cubic Ta$_3$TiMn$_8$W$_4$ in Pm-3m; PET-OMat-S (machine-learned potential); aggregate compressional wave velocity V$_P$: 5.346 km s⁻¹; aggregate shear-wave velocity V$_S$: 2.769 km s⁻¹; Debye temperature Θ$_D$ from the average sound velocity: 385.6 K